{"formula": "Si (silicon)", "case": "C at an interstitial site, charge -1, spin 1/2, about Cs symmetry, nucleus: Si with 4 Si at 2.37 to 2.44 Å, 3.36 Å from the atom with the most spin", "xc": "DFT-HSE06", "remark": "the isotropic part lacks core polarization", "principal ²⁹Si hyperfine value (smallest in size) [MHz]": -56.4, "principal ²⁹Si hyperfine value (middle in size) [MHz]": -62.4, "principal ²⁹Si hyperfine value (largest in size) [MHz]": -65.4}